At the SevenNet-0 (machine-learned potential) level, Rh8IrRuV2 (C2/m) (+1.2% shear deformation between [100] and [010]) shows a strain energy of 0.567 meV per atom and a shear stress of 1.079 GPa. According to CHGNet 0.3.0 (machine-learned potential), BaSc2FeO6 (R-3) (+2.25% shear strain between [0001] and [1-100]) has a strain energy of 0.497 meV per atom and a shear stress of 0.400 GPa. According to r²SCAN, In2Ag2MgSr (P-3m1) (+1% equibiaxial strain in (0001)) (remark: doubtful) has a strain energy of 2.001 meV per atom. According to r²SCAN, Ga6Al2P5Sb3 (R3m) (+1.6% biaxial strain in the (11-20) plane) has a strain energy of 5.403 meV per atom and an average of the two in-plane principal stresses (tension taken as positive) of 2.342 GPa. At the r²SCAN level, Al4Hf2Y (I4/mmm) (+1.6% equibiaxial strain in (001)) shows a strain energy of 6.442 meV per atom and an average of the two in-plane principal stresses (tension taken as positive) of 3.183 GPa. At the SevenNet-l3i5 (machine-learned potential) level, Mn6BGe2 (P-62m) (+1.5% [11-20] uniaxial strain, lateral dimensions fixed) (remark: doubtful: it relaxed to a cell whose proportions differ from the given one's by over 8%) shows a strain energy of 1.600 meV per atom and a uniaxial tensile stress (negative in compression) of 2.921 GPa. According to r²SCAN, La8As4Sb3P (I4/mmm) (+4.5% [001] uniaxial strain, lateral dimensions fixed) has a strain energy of 24.15 meV per atom and a uniaxial tensile stress (negative in compression) of 4.992 GPa. According to rVV10, C8H10 (Pbca) (-1.5% equibiaxial strain in (100)) has a strain energy of 0.156 meV per atom and an average of the two in-plane principal stresses (tension taken as positive) of -0.198 GPa. At the PET-OMat-S (machine-learned potential) level, YGdP2 (R-3m) (-2.4% equibiaxial strain in (0001)) shows a strain energy of 12.00 meV per atom and an average of the two in-plane principal stresses (tension taken as positive) of -3.530 GPa. At the WC level, tetragonal IrTi (ε_[001] = -2.4%, uniaxial) (remark: doubtful) shows a strain energy of 6.354 meV per atom. At the PET-OMat-S (machine-learned potential) level, Mo5Ge3 (I4/mcm) (ε_[110] = -2.25%, uniaxial) shows a strain energy of 7.256 meV per atom and a uniaxial tensile stress (negative in compression) of -6.903 GPa. According to HSE, Rh7Ti (Fm-3m) (-2% equibiaxial strain in (110)) has a strain energy of 19.48 meV per atom and an average of the two in-plane principal stresses (tension taken as positive) of -11.77 GPa. According to r²SCAN, In6P3AsSb2 (P3m1) (ε_[0001] = +1%, uniaxial) has a strain energy of 0.854 meV per atom and a uniaxial tensile stress (negative in compression) of 0.944 GPa. According to SevenNet-l3i5 (machine-learned potential), Ag3PdLa4 (Pmm2) (-1.5% equibiaxial strain in (001)) has a strain energy of 1.697 meV per atom and an average of the two in-plane principal stresses (tension taken as positive) of -0.643 GPa. According to rev-vdW-DF2, MoPt2Se5Te (Cm) (+1.5% uniaxial strain along [010], other dimensions held) has a strain energy of 1.720 meV per atom and a uniaxial tensile stress (negative in compression) of 1.680 GPa. According to PET-OMAD-S (machine-learned potential), Ga4AlAsP4 (Imm2) (+2.25% shear strain between [100] and [010]) has a strain energy of 0.957 meV per atom and a shear stress of 0.657 GPa. According to PBEsol+D3(BJ), LaSO (Cmce) (-2.4% equibiaxial strain in (010)) has a strain energy of 12.19 meV per atom and an average of the two in-plane principal stresses (tension taken as positive) of -4.529 GPa. According to MS-PBEl, Ga2Se2Te (I41md) ((100) biaxial strain, ε∥ = +1%, ε⊥ = 0) has a strain energy of 1.031 meV per atom and an average of the two in-plane principal stresses (tension taken as positive) of 0.573 GPa. At the PET-MAD-S 1.6+D3(BJ) (machine-learned potential) level, MgHg5S2Te4 (P3m1) (+2.4% biaxial strain in the (0001) plane) shows a strain energy of 7.776 meV per atom and an average of the two in-plane principal stresses (tension taken as positive) of 1.633 GPa. According to r²SCAN, karrooite (magnesium dititanate) (+0.8% equibiaxial strain in (010)) has a strain energy of 1.233 meV per atom and an average of the two in-plane principal stresses (tension taken as positive) of 2.437 GPa. According to r²SCAN, MoNb2O8 (Cmm2) (ε_[010] = -2.4%, uniaxial) has a strain energy of 7.760 meV per atom and a uniaxial tensile stress (negative in compression) of -7.130 GPa. At the PET-MAD-S 1.6 (machine-learned potential) level, Ga3AuSc2 (P3m1) (+5.4% shear deformation between [0001] and [11-20]) shows a strain energy of 10.48 meV per atom and a shear stress of 3.366 GPa. At the CHGNet 0.3.0 (machine-learned potential) level, D03 AlCu3 (+1% [111] uniaxial strain, lateral dimensions fixed) shows a strain energy of 0.782 meV per atom and a uniaxial tensile stress (negative in compression) of 1.994 GPa. According to r²SCAN, rock-salt zinc(II) oxide (ε_[111] = -1.5%, uniaxial) has a strain energy of 1.669 meV per atom and a uniaxial tensile stress (negative in compression) of -3.647 GPa. At the DFT-LDA level, hexagonal graphite (carbon) (+4.5% shear deformation between [11-20] and [0001]) shows a strain energy of 0.295 meV per atom and a shear stress of 0.246 GPa. According to r²SCAN+D3(BJ), Sn4TeS7 (P3m1) (+3% equibiaxial strain in (0001)) has a strain energy of 18.48 meV per atom and an average of the two in-plane principal stresses (tension taken as positive) of 3.848 GPa. At the PET-OMat-S (machine-learned potential) level, NiFe2W (P4/mmm) ((001) biaxial strain, ε∥ = +1.6%, ε⊥ = 0) shows a strain energy of 6.835 meV per atom and an average of the two in-plane principal stresses (tension taken as positive) of 5.150 GPa. According to GGA-PBEsol, In2Au5Cu (Pmm2) (+2% equibiaxial strain in (010)) has a strain energy of 3.597 meV per atom and an average of the two in-plane principal stresses (tension taken as positive) of 1.593 GPa. According to GGA-PBEsol, kesterite copper zinc tin sulfide (ε_[110] = -3.6%, uniaxial) has a strain energy of 7.133 meV per atom and a uniaxial tensile stress (negative in compression) of -3.123 GPa. According to rigid-ion Morse (force field), GeSi2O6 (C222) (-0.8% biaxial strain in the (001) plane) has a strain energy of 0.782 meV per atom and an average of the two in-plane principal stresses (tension taken as positive) of -1.057 GPa. At the SevenNet-0 (machine-learned potential) level, Fe5Co2Pd (I-4m2) (+1% biaxial strain in the (001) plane) (remark: doubtful: it relaxed to a cell whose proportions differ from the given one's by over 8%) shows a strain energy of 1.047 meV per atom and an average of the two in-plane principal stresses (tension taken as positive) of 1.490 GPa. According to SevenNet-0 (machine-learned potential), Al4Zr2C5 (R-3m) (+1.5% uniaxial strain along [1-100], other dimensions held) has a strain energy of 2.704 meV per atom and a uniaxial tensile stress (negative in compression) of 4.691 GPa.